DFT results

At the rVV10 level, β-tetrathiafulvalene (C6H4S4) (at 1 GPa) (remark: without LO-TO splitting) shows a top zone-centre optical mode of 3151 1/cm.
At the PET-OMAD-S (machine-learned potential) level, Ga3Al3As2Sb4 [P3m1] shows a B0 of 53 GPa.
At the r²SCAN0 level, NaRuO3 [P21/c] (remark: doubtful) shows a calculated Eg^dir of 1.157 eV.
At the PET-OMAD-S+D3(BJ) (machine-learned potential) level, Ga2STe2 [Imm2] (+1.5% biaxial strain in the (100) plane) shows an energy difference ΔE with respect to the unstrained lattice of 3.140 meV per atom and an average in-plane normal stress (+ tensile, − compressive) of 1.248 GPa.
At the AM05 level, Ti2ZnGa [P4/mmm] (+3.6% biaxial strain in the (001) plane) shows a DOS near EF (about ±0.2 eV) of 0.868 states/eV per atom, a mean carrier speed at the Fermi energy of 2.489 10⁵ m/s, an energy difference ΔE with respect to the unstrained lattice of 12.51 meV per atom and an average in-plane normal stress (+ tensile, − compressive) of 3.759 GPa.
According to DFT (r2SCAN), Sr2Ir2GeSi [P4mm] has a DOS near EF (about ±0.2 eV) of 0.486 states/eV per atom.
At the DFT (r2SCAN) level, AlSiSb [P3m1] shows an a of 4.186 Å, a cell length c of 10.40 Å, a theoretical density of 3.720 g/cc, a mean nearest-neighbor separation of 2.546 Å, a d_min(Si–first shell) of 2.464 Å and a distance from silicon to the furthest atom in its first coordination sphere of 2.605 Å.
At the evGW0@r²SCAN level, Sc3GaAl3P7 [R3m] shows a calculated energy band gap of 2.39 eV.
At the GFN1-xTB (tight binding) level, Cu4Cl2IBr [I-4] shows an elastic modulus C13 of 50.24 GPa, an elastic modulus C33 of 67.68 GPa, an elastic modulus C44 of 20.57 GPa, a VRH Poisson's ratio of 0.384, a vL (polycrystal) of 3.976 km/s and a transverse sound velocity vt of the polycrystalline aggregate of 1.724 km/s.
According to hybrid DFT (HSE06), ordered Zn0.5Cd0.5Se2 [P21/c] has a calculated Eg^dir of 1.903 eV.
According to DFT-PBEsol, Nb2Ir2GaBi [I-42d] (remark: doubtful) has an effective mass of electrons of 0.24 m₀.
According to hybrid DFT (HSE06), Pu2InSi [P4/mmm] (remark: not the ground state; doubtful: it relaxed to a cell whose proportions differ from the given one's by over 8%) has a mean atomic volume of 24.3 Å^3/atom.